DFT results

Q: What does EAM (force field) give for the (11-20) surface of CoPd2Ni (R3m) (4.0 Å film)?
A: The γ_surf is 1.90 J m-2.